DFT results

crystal	space group	case	method	remark	result
V_N–O complex near the Si3N4/polar Al0.25Ga0.75N interface	-	depth 1.4 Å in Al0.25Ga0.75N from interface 1 between metal-polar (0001) Al0.25Ga0.75N and Si3N4	r²SCAN	one site in one model; not checked against measurements	ΔE(passivation) with O2 molecules as the source or sink of atoms, for εF at midgap in Al0.25Ga0.75N (negative values exothermic) -5.28 eV; passivation reaction energy (negative if exothermic) from H2O, releasing H2 (Fermi level at mid-gap of Al0.25Ga0.75N) -2.80 eV
ordered Hf0.5Zr0.5O2	#7	O-site N neighboring Zr-site Y, polar orthorhombic polymorph, (001) planes occupied alternately by hafnium and zirconium, net charge +1, electron spin 1/2, at the oxygen position averaging 2.11 Å from 2 Hf and 1 Zr, symmetry close to C1	HSE	-	sum of Hf atomic spin populations 0.00 electrons; sum of N atomic spin populations 0.67 electrons; sum of O atomic spin populations 0.30 electrons; sum of Y atomic spin populations 0.02 electrons; sum of Zr atomic spin populations 0.01 electrons
orthorhombic IrSi (iridium monosilicide)	#62	free-standing (001) slab, 1.26 nm thick,, 16 atomic planes, Si termination top and bottom, bulk-truncated d12(Si–Ir) = 0.89 Å, 300 K, I ∥ [100]	PBEsol on rescaled r²SCAN geometries	not checked against measurements	ballistic conductance per unit width at E − EF = -0.2 eV 3.96 G₀/nm; ballistic conductance per unit width at E − EF = -0.1 eV 3.54 G₀/nm; ballistic conductance per unit width at E − EF = +0.1 eV 3.30 G₀/nm; ballistic conductance per unit width at E − EF = +0.2 eV 3.38 G₀/nm
C-type yttrium oxide	-	Y-site Al neighboring Y-site Ge, charge 0, spin 1/2, on the Y site with 6 O at a mean 2.28 Å and the Y site with 6 O at a mean 2.28 Å, about C1 symmetry, nucleus: O with 1 Ge at 1.89 Å and 3 Y at 2.37 to 2.47 Å, 1.89 Å from the atom with the most spin	PBEsol on HSE06 geometries	this charge is never the stable one	isotropic ¹⁷O hyperfine constant A_iso -59.1 MHz; ¹⁷O anisotropic HFCC A_aniso (A∥ = A_iso + 2A_aniso) -15.2 MHz; ¹⁷O quadrupolar coupling constant CQ -4.67 MHz; Voronoi atomic spin population ρ 0.104 electrons